{"formula": "TiO2", "sg": "C2/m", "case": "on the lattice of HfO2", "xc": "HSE", "lowest optical phonon at the zone centre (negative if imaginary) [cm⁻¹]": -310.6}
{"formula": "Ba2N2H", "sg": "C2/c", "case": "+2% biaxial strain in the (001) plane, other dimensions held", "xc": "GGA-PBEsol", "lowest optical phonon at the zone centre (negative if imaginary) [cm⁻¹]": 54.19}
{"formula": "ordered Mg0.5Cd0.25Zn0.25Se", "sg": "R3m, no. 160", "xc": "r²SCAN", "lowest optical phonon at the zone centre (negative if imaginary) [cm⁻¹]": 31.13, "mean electronic relative permittivity": 5.249, "long-wavelength refractive index (mean over directions)": 2.291}
{"formula": "KBaSeI", "sg": "P4/mmm, no. 123", "xc": "PET-OMAD-S (machine-learned potential)", "lowest optical phonon at the zone centre (negative if imaginary) [cm⁻¹]": 29.77, "mean lattice thermal conductivity at 300 K [W/(m K)]": 2.189, "lattice thermal conductivity across the c axis at 300 K [W/(m K)]": 2.525, "lattice thermal conductivity along the c axis at 300 K [W/(m K)]": 1.519, "mean lattice thermal conductivity at 300 K with a single isotope of each element [W/(m K)]": 2.194}